DFT results

monoclinic zirconium(IV) oxide, Zr-site B (B(Zr)), q = -1, B displaced from the lattice site on relaxation, similar to a vacancy–interstitial complex | r2SCAN meta-GGA | d(B–Zr) for the nearest Zr atom among the neighbours of B and of its original site 2.57 angstrom | B–Zr bond-stretching force constant (closest Zr atom among the neighbours of B and of its original site) 7.4 eV/Å² | boron–oxygen separation for the 4th closest O in the combined coordination environment of B and its unrelaxed site 3.14 angstrom | stretching constant k(B–O) for the 4th nearest O among atoms neighboring B or its starting site -0.9 eV/Å² | boron–oxygen separation for the 5th closest O in the combined coordination environment of B and its unrelaxed site 3.27 angstrom | stretching constant k(B–O) for the 5th nearest O among atoms neighboring B or its starting site -0.8 eV/Å²